We ran MACE-MPA-0 (machine-learned potential) on hexagonal Hf3RhNi2Al3 [No. 189] (remark: without LO-TO splitting) and found that its ω_max(Γ) is 327 cm^-1.
When trigonal Ge2Sn4Se5Te [No. 156] is calculated with PET-OMAD-S (machine-learned potential) (remark: without LO-TO splitting), the ω_max(Γ) is 169 cm^-1.
We ran DFT (PBEsol) on monoclinic Rb2BaZn2S4 [No. 12] (remark: without LO-TO splitting) and found that its ω_max(Γ) is 318 cm^-1.
We ran DFT (PBEsol) on tetragonal Na2InAlTe4 [No. 82] (remark: without LO-TO splitting) and found that its ω_max(Γ) is 318 cm^-1.
We ran DFT (PBEsol) on tetragonal TiFe2Zn [No. 123] (remark: doubtful; without LO-TO splitting) and found that its ω_max(Γ) is 284 cm^-1.
We ran MACE-MPA-0 (machine-learned potential) on hexagonal Hf2OsAl3 [No. 194] (remark: without LO-TO splitting) and found that its ω_max(Γ) is 425 cm^-1.
We ran SevenNet-l3i5 (machine-learned potential) on monoclinic CoVO4 [No. 13] (remark: without LO-TO splitting) and found that its ω_max(Γ) is 778 cm^-1.
When tetragonal CsKCa2P2 [No. 99] is calculated with PET-OMat-S (machine-learned potential) (remark: without LO-TO splitting), the ω_max(Γ) is 236 cm^-1.
We ran MACE-MPA-0+D3(BJ) (machine-learned potential) on tetragonal K2O8IBr [No. 119] (remark: without LO-TO splitting) and found that its ω_max(Γ) is 838 cm^-1.
When trigonal Ba3MgRh2O8 [No. 164] is calculated with MACE-MPA-0 (machine-learned potential) (remark: without LO-TO splitting), the ω_max(Γ) is 647 cm^-1.
We ran PET-OMAD-S (machine-learned potential) on monoclinic In3Ga2PAs4 [No. 8] (remark: without LO-TO splitting) and found that its ω_max(Γ) is 333 cm^-1.
When tetragonal MgTaPt6 [No. 123] is calculated with SevenNet-0 (machine-learned potential) (remark: without LO-TO splitting), the ω_max(Γ) is 240 cm^-1.